With PET-OMat-S (machine-learned potential), we obtain for GaGe in F-43m a stiffness matrix element C11 of 47.16 GPa, a stiffness matrix element C12 of 46.78 GPa and a stiffness matrix element C44 of -4.65 GPa.
Calculations on triclinic C₈H₇BrO₂ in P1̄ (4 GPa) with PET-OMat-S+D3(BJ) (machine-learned potential) (remark: without LO-TO splitting) yield a highest Γ-point phonon frequency of 3183 cm⁻¹.
With HSE06 hybrid DFT, we obtain for orthorhombic CrWB₈ in Pmn2₁ a density of electronic states g(E) within roughly 0.4 eV on either side of the Fermi level of 0.083 states/eV per atom.
Calculations on Fe7Co2 in P-3m1 (+0.5% biaxial strain in the (0001) plane) with DFT (PBEsol) yield a density of electronic states g(E) within roughly 0.2 eV on either side of the Fermi level of 0.630 states/eV per atom, a spin polarization around the Fermi energy of 11.47 %, a highest spin magnetic moment among all atomic sites of 2.549 μB, a strain energy of 0.646 meV atom⁻¹ and an average in-plane stress (σxx + σyy)/2 (tensile > 0) of 2.186 GPa.
With r2SCAN meta-GGA, we obtain for Hf5Ge3 in P63/mcm a density of electronic states g(E) within roughly 0.4 eV on either side of the Fermi level of 0.454 states/eV per atom.
Calculations on cubic MgPb₃Se₄ in P4̄3m with DFT-LDA (remark: without LO-TO splitting) yield a highest Γ-point phonon frequency of 236 cm⁻¹.
Calculations on V3W2Al in P4/mmm with TM yield a density of electronic states g(E) within roughly 0.2 eV on either side of the Fermi level of 0.753 states/eV per atom.
Calculations on rhombohedral Ca₃BiO₆ in R3̄ (at the lattice parameters of Sr₃BiO₆) with SCAN yield a density of electronic states g(E) within roughly 0.2 eV on either side of the Fermi level of 1.472 states/eV per atom.
With HSE06 hybrid DFT, we obtain for rhombohedral LiTiPb₂O₆ in R3 (uniaxial [11̄00] strain of -1.5%) a calculated energy band gap of 0.00 eV.
Calculations on bcc argon in Im3̄m with r2SCAN+D3(BJ) yield a volume of 38.1 Å^3/atom.
With PET-MAD-S 1.6 (machine-learned potential), we obtain for orthorhombic Hf₅Ga₆ in Cmmm a compression modulus of 122 GPa.
With DFT (PBE), we obtain for BaCo6Ni3As5 in P63/mmc a formation energy of -0.36 eV/atom.
Calculations on monoclinic CrSeBr (chromium selenide bromide) in C2/m with TPSSh yield a calculated energy band gap of 1.67 eV.
With MEAM (force field), we obtain for monoclinic CoCu₁₁ in C2/m (biaxial ε∥ = +1.5%, (010) plane) a strain energy of 4.068 meV atom⁻¹ and an average in-plane stress (σxx + σyy)/2 (tensile > 0) of 3.636 GPa.
With rVV10, we obtain for B2 CoFe in Pm-3m (-0.8% uniaxial strain along [001]) a local orbital moment on the most magnetic species of 0.059 μB, a strain energy of 0.399 meV atom⁻¹ and an axial stress under uniaxial loading (tensile positive) of -1.302 GPa.
Calculations on monoclinic C₂₂Br₁₄ in C2/m with r2SCAN+D3(BJ) yield an average electron effective mass of 1.20 m_0.
With HSE06 hybrid DFT, we obtain for tetragonal AlGaSnBi₂ in P4₂/mmc (remark: doubtful: it includes the strain energy of another functional's geometry) an energy relative to the P4/nmm ordering of -2.880 meV atom⁻¹.
Calculations on hexagonal NbW₃S₄Se₄ in P6̄m2 (biaxial ε∥ = -3%, (0001) plane) with TM yield a calculated energy band gap of 0.00 eV.
With LDA+SOC, we obtain for hexagonal Ba₅Zn₆ in P6̄m2 a density of electronic states g(E) within roughly 0.4 eV on either side of the Fermi level of 0.855 states/eV per atom.
With DFT-LDA, we obtain for tetragonal MgIn₂ in I4/mmm (uniaxial [110] strain of +4.5%) (remark: doubtful) a strain energy of 2.039 meV atom⁻¹.
With DFT (PBEsol), we obtain for monoclinic LiNaBi₂Se₄ in P2/m a calculated min. direct gap of 1.069 eV.
Calculations on Sn2BiScSe2S3 in Cm (+3.6% biaxial strain in the (001) plane) with OFR2 yield an average electron effective mass of 0.24 m_0.
Calculations on rhombohedral MoPd₄ in R3̄m with HSE06 hybrid DFT yield a calculated energy band gap of 0.00 eV.
With SevenNet-l3i5 (machine-learned potential), we obtain for rhombohedral Ba₂IrAu in R3m a stiffness matrix element C11 of 64.71 GPa, a stiffness matrix element C12 of 57.19 GPa, a stiffness matrix element C13 of 0.03 GPa, a stiffness matrix element C33 of 0.03 GPa and a stiffness matrix element C44 of -0.02 GPa.
Calculations on orthorhombic SrCu₂O₃ in Pmmn (uniaxial [001] strain of -2%) with MS1 yield a density of electronic states g(E) within roughly 0.4 eV on either side of the Fermi level of 0.294 states/eV per atom.
With PET-OMat-S (machine-learned potential), we obtain for orthorhombic Rh₂NiCuAl₆ in Amm2 a formation energy of -0.59 eV/atom.
With HSE06 hybrid DFT, we obtain for trigonal TaNb₇N₄ in P3m1 a calculated energy band gap of 0.00 eV.
Calculations on monoclinic YSbSe₃ in Cc with DFT (PBEsol) (remark: doubtful: the gap is so narrow that the bands may be inverted) yield a hole conductivity effective mass (directional harmonic mean) of 0.499 m_0.
With r2SCAN meta-GGA, we obtain for tetragonal V₂GaS₄ in I4₁/amd (uniaxial [110] strain of -2%) a volume of 18.1 Å^3/atom.
With HSE06 hybrid DFT, we obtain for LaInS2 in R-3m a calculated energy band gap of 2.12 eV.
With HSE06+D3(BJ), we obtain for trigonal VSnS₃Se in P3m1 a volume of 19.5 Å^3/atom.
With DFT (PBEsol), we obtain for tetragonal ZrNbMn₂ in I4₁/amd (ferromagnetic (110) sheets with alternating magnetization) a ρ of 8.336 g/cm³ and an average nearest-neighbor distance ⟨dNN⟩ of 2.620 Å.